DFT results

| compound | symmetry | method | result |
|---|---|---|---|
| Tl2PdBr6 | R-3 | r²SCAN+rVV10 | magnetic moment 0.0 μB/atom |
| KBr3 | C2/c | G0W0 with spin-orbit coupling | calculated band gap 4.4 eV |
| LaTiSi3 | P6_3/mmc, #194 | DFT (PBEsol) | ρel-ph (T = 300 K, lowest-resistivity direction) 25.26 micro-ohm cm; resistivity anisotropy ρ_max/ρ_min 1.05; electron-phonon resistivity at 77 K in the Ziman approximation 2.29 micro-ohm cm; temperature coefficient of the phonon-limited resistivity at room temperature 0.41 % per K; Drude scattering time τ at room temperature 24.8 fs; ħω_p (PBEsol) 2.77 eV |
| CsAuCd4As2 | R-3m, #166 | r2SCAN meta-GGA | heat of formation -0.4 eV/atom |
| Ce2RuN4 | I4/mmm, #139 | r2SCAN meta-GGA | density ρ 8.07 g/cm3; formation energy with respect to competing phases 117 meV/atom; cohesive energy (E_coh) 5.78 eV/atom; total DOS at the Fermi energy 0.68 per eV per atom |
| K2TeI4 | P4/mmm, #123 | HSE06 hybrid DFT | calculated smallest direct gap 1.54 eV |
| YbGa | Cmcm, #63 | r2SCAN meta-GGA | magnetic moment 0.0 μB/atom |
| PSBr | Ama2, #40 | HSE06 hybrid DFT | calculated smallest direct gap 3.26 eV |